Simulation summary

Q: What does transition-state theory on ωB97M-V//r²SCAN+rVV10 give for the reaction O-[C3H9Si]* + HfCp(OMe)3 → O-Hf(C5H5)(OMe)2* + [C3H9Si]OMe (HfCp(OMe)3 = (cyclopentadienyl)trimethoxohafnium) at a full inhibitor layer of (dimethylamino)trimethylsilane (bound by SiMe3(NMe2) + H* → SiC3H9* + C2H7N; 2.8 per nm²) on non-crystalline SiO2 with 4.1 surface OH groups per square nanometer (1.45 nm² periodic slab, gas held at 10 Pa) (remark: not checked against measurements; one patch of a glass that a learned potential made; the slab has a lower form; with estimated vibrations)?
A: The log10 of the net rate per site in s⁻¹ at 150 °C, for this reaction in the absence of competing ones is -14.1, the log10 of the net rate per site in s⁻¹ at 250 °C, for this reaction in the absence of competing ones is -12.8 and the log10 of the net rate per site in s⁻¹ at 350 °C, for this reaction in the absence of competing ones is -11.9.

Task: estimate the transition-state theory on rev-vdW-DF2//r²SCAN+rVV10 result for the reaction [C5H4N]* + MoF6 → F* + [C5H4N]MoF5* at a full inhibitor layer of pyridine (bound by pyridine → C5H4N* + ½ H2; 4.7 per nm²) on clean tungsten (110) surface (1.48 nm² periodic slab, gas held at 10 Pa) (remark: not checked against measurements; each molecule is taken to wait as the bound ion; no saddle was found; the adsorbed precursor is ionized, so this holds only at about one per cell; the product can fall back, so it assumes a further step that takes 1 s; the products lie above the transition state; with estimated vibrations).
Answer: log10 of the net rate per site in s⁻¹ at 250 °C, for this reaction in the absence of competing ones -12.6, log10 of the net rate per site in s⁻¹ at 400 °C, for this reaction in the absence of competing ones -10.1 and log10 of the net rate per site in s⁻¹ at 550 °C, for this reaction in the absence of competing ones -9.7

Q: What does transition-state theory on optB88-vdW//r²SCAN+rVV10 give for the reaction SiMe3Cl → SiMe3* + Cl* (SiMe3Cl = chlorotrimethylsilane) on non-crystalline HfO2 with 6.7 surface OH groups per square nanometer (1.19 nm² periodic slab, gas held at 10 Pa) (remark: r2SCAN+rVV10 missed its lab check on sticking probabilities; a lower path may exist; one patch of a glass that a learned potential made; the product can fall back, so it assumes a further step that takes 1 s; with estimated vibrations)?
A: The log10 of the net rate per site in s⁻¹ at 150 °C, for this reaction in the absence of competing ones is -3.0, the log10 of the net rate per site in s⁻¹ at 250 °C, for this reaction in the absence of competing ones is -2.6, the log10 of the net rate per site in s⁻¹ at 350 °C, for this reaction in the absence of competing ones is -2.5 and the log10 of the net rate per site in s⁻¹ at 450 °C, for this reaction in the absence of competing ones is -3.7.

Q: What does transition-state theory on ωB97M-V//r²SCAN+rVV10 give for the reaction O-[C4H12NSi]* + MoO2Cl2 → O-MoOCl2(O[C4H12NSi])* at a full inhibitor layer of bis(dimethylamino)dimethylsilane (bound by SiMe2(NMe2)2 + H* → SiC4H12N* + C2H7N; 1.8 per nm²), less one molecule per cell, on amorphous Al2O3 with 7.2 OH per nm² (1.11 nm² cell, gas at 10 Pa) (remark: not checked against measurements; an unconfirmed saddle; one patch of a glass that a learned potential made; other bonds change too; the product can fall back, so it assumes a further step that takes 1 s; the slab has a lower form; with estimated vibrations)?
A: The log10 of the net rate per site in s⁻¹ at 250 °C, for this reaction in the absence of competing ones is -3.9, the log10 of the net rate per site in s⁻¹ at 400 °C, for this reaction in the absence of competing ones is -6.0 and the log10 of the net rate per site in s⁻¹ at 550 °C, for this reaction in the absence of competing ones is -7.4.

Task: estimate the transition-state theory on ωB97M-V//r²SCAN+rVV10 result for the reaction O-H* + HfCp(NMe2)3 → O-Hf(NMe2)3* + CpH (HfCp(NMe2)3 = (cyclopentadienyl)tris(dimethylamido)hafnium) on β-Si3N4(0001) surface with OH and NH densities of 6.0 and 6.0 nm⁻², respectively (1.50 nm² periodic slab, gas held at 10 Pa) (remark: r2SCAN+rVV10 missed its lab check on sticking probabilities; an approximate top, which may be no true saddle; the slab has a lower form; with estimated vibrations).
Answer: log10 of the net rate per site in s⁻¹ at 150 °C, for this reaction in the absence of competing ones -9.2, log10 of the net rate per site in s⁻¹ at 250 °C, for this reaction in the absence of competing ones -8.2, log10 of the net rate per site in s⁻¹ at 350 °C, for this reaction in the absence of competing ones -7.6 and log10 of the net rate per site in s⁻¹ at 450 °C, for this reaction in the absence of competing ones -7.1

Q: What does transition-state theory on optB88-vdW//r²SCAN+rVV10 give for the reaction InMe3 → InMe2* + Me* (InMe3 = trimethylindium) on pristine (100) surface of TiN (1.16 nm² periodic slab, gas held at 10 Pa) (remark: r2SCAN+rVV10 missed its lab check on sticking probabilities; a structure isn't fully relaxed; the product can fall back, so it assumes a further step that takes 1 s)?
A: The log10 of the net rate per site in s⁻¹ at 150 °C, for this reaction in the absence of competing ones is -2.6, the log10 of the net rate per site in s⁻¹ at 250 °C, for this reaction in the absence of competing ones is -4.5, the log10 of the net rate per site in s⁻¹ at 350 °C, for this reaction in the absence of competing ones is -6.1 and the log10 of the net rate per site in s⁻¹ at 450 °C, for this reaction in the absence of competing ones is -7.2.

Task: estimate the transition-state theory on r²SCAN+rVV10 result for the reaction HfCp(NMe2)3 → Hf(C5H5)(NMe2)2* + NMe2* (HfCp(NMe2)3 = (cyclopentadienyl)tris(dimethylamido)hafnium) at a full inhibitor layer of thiophene (bound by thiophene → C4H4S*; 2.5 per nm²) on bare Ru(0001) (1.57 nm² cell, gas at 10 Pa) (remark: not checked against measurements; the product can fall back, so it assumes a further step that takes 1 s; with estimated vibrations).
Answer: log10 of the net rate per site in s⁻¹ at 150 °C, for this reaction in the absence of competing ones -26.6, log10 of the net rate per site in s⁻¹ at 250 °C, for this reaction in the absence of competing ones -25.5 and log10 of the net rate per site in s⁻¹ at 350 °C, for this reaction in the absence of competing ones -24.7

Task: estimate the transition-state theory on r²SCAN+rVV10 result for the reaction Ru(tmm)(CO)3 → C7H5O3Ru* + H* (by C-H scission; Ru(tmm)(CO)3 = tricarbonyl(trimethylenemethane)ruthenium) at a full inhibitor layer of acetylacetone (enol) (bound by Hacac → C5H7O2* + ½ H2; 3.3 per nm²), less one molecule per cell, on clean molybdenum (110) surface (1.54 nm² periodic slab, gas held at 10 Pa) (remark: not checked against measurements; assumes that the H is carried off; with estimated vibrations).
Answer: log10 of the net rate per site in s⁻¹ at 150 °C, for this reaction in the absence of competing ones -2.3, log10 of the net rate per site in s⁻¹ at 250 °C, for this reaction in the absence of competing ones -2.5 and log10 of the net rate per site in s⁻¹ at 350 °C, for this reaction in the absence of competing ones -2.5